DFT results

| compound | symmetry | system | method | bulk elastic modulus [GPa] |
|---|---|---|---|---|
| Ti2CO | Fd-3m, cubic | - | r2SCAN | 241 |
| LaZrAs | I4/mmm | no spin | r2SCAN | 78 |
| ytterbium gold silicide YbAuSi | P63/mmc, hexagonal | - | r2SCAN | 83 |
| rubidium sodium beryllium oxide RbNaBe2O3 | Pna21, orthorhombic | - | r2SCAN+rVV10 | 60 |
| EuPdSi | I41md | - | r2SCAN | 83 |
| cesium tantalum sulfide CsTaS3 | P63/mmc, hexagonal | - | r2SCAN+rVV10 | 26 |
| niobium lead carbide Nb2Pb2C | P-3m1, trigonal | - | r2SCAN | 55 |
| intermetallic TmAu4 | I4/m, tetragonal | - | PBE | 120 |